- carbon substituting for silicon with added fluorine close to the interface of SiO2 with the (0001) and (000-1) faces of 4H-SiC, 3.2 Å deep in 4H-SiC, interface 1, Si-face (0001) 4H-SiC/SiO2: r²SCAN (remark: one site in one model; a metastable level in HSE06; includes a wider rearrangement of the stack; its depth differs with its charge; the same calculation in HSE06 missed its lab check) +2/+1 trap level above the valence band edge of 4H-SiC 0.00 eV